Calculated properties

r²SCAN run on LaCuGe in P63/mmc finished: unscreened intraband plasma energy = 1.90 eV, minimum unscreened ħω_p over polarizations = 1.01 eV, energy of the lowest plasmon mode = 13.60 eV, solar absorptance of an opaque sample = 51 %, luminous transmittance of a 10 nm thick film = 35 %, spectral width of the hyperbolic regime = 0.00 eV
r²SCAN run on Rb3Cu2PdF9 in P-3m1 finished: Cu local moment = 0.66 μ_B, Pd local moment = -1.23 μ_B